Simulation summary

[r²SCAN+D3(BJ)-ATM] BeZn₄S₃Te₂ (R3m), -2% equibiaxial strain in (101̄0): mean atomic volume = 21.3 Å^3/atom
[LDA] HfS₂ (R3̄m), -0.5% axial strain in the [0001] direction: mean atomic volume = 21.3 Å^3/atom